Calculated properties

Q: What does HSE06 ΔSCF on r2SCAN+rVV10 geometries give for a surface Zr atom (bonded to 6 O, and to O of the adsorbate; 1.4 Å below the adsorbate-free surface's top heavy atom; one of 3 alike) beside intact adsorbed Mo(CO)6 on clean ($\bar{1}$11) face of ZrO$_{2}$ in the monoclinic phase (0.75 nm⁻² coverage) (remark: its lab check passed, but had no case like this; less sure, as electrons probably drifted into a level that the hole pulls down; less sure for a transition metal in a compound)?
A: The core-level Zr 3d5/2 binding-energy shift (relative to the substrate's own line) is 0.05 eV.